DFT results

BaRu2P2 (I4/mmm)
functional: r²SCAN
crystal density: 6.69 g/cm3
E_coh per atom: 5.36 eV per atom
density of states at the Fermi level: 0.32 per eV per atom

sodium yttrium oxide (R-3m, rhombohedral)
functional: HSE
calculated band gap E_g: 6.04 eV